DFT results

| formula | space group | case | method | remark | substitution energy [eV] |
|---|---|---|---|---|---|
| LuTaO4 | P2/c, No. 13 | Sc substituting for Lu, 1 out of 4 | DFT (PBEsol) | doubtful: it includes the strain energy of another functional's geometry | 0.20 |
| Si4GeC3 | P-43m, No. 215 | B substituting for Ge, 1 out of 4 | DFT-LDA | doubtful: it includes the strain energy of another functional's geometry | -1.94 |
| ordered InAs0.5P0.5 | P-4m2, No. 115 | Sb substituting for As, 1 out of 8 | DFT (PBE) | - | 0.46 |
| Ge2SbGaTe4Se | P3m1, No. 156 | Sn substituting for Sb, 1 out of 4 | r2SCAN meta-GGA | doubtful: it includes the strain energy of another functional's geometry | -0.20 |
| ordered Ge0.25Si0.75O2 | Cmmm, No. 65 | F substituting for O (site 1 of 3), 1 out of 16 | SevenNet-l3i5 (machine-learned potential) | - | 0.93 |
| TiAgZn3P4 | P-43m, No. 215 | Te substituting for P, 1 out of 16 | r²SCAN+SOC | doubtful: it includes the strain energy of another functional's geometry | -0.92 |
| HfZrCN | R3m, No. 160 | Ti substituting for Zr, 1 out of 7 | vdW-DF-cx | doubtful: it includes the strain energy of another functional's geometry | 0.40 |
| Ge5Si9 | R3m, No. 160 | Sb substituting for Ge (site 4 of 5), 1 out of 15 | r2SCAN meta-GGA | - | 1.28 |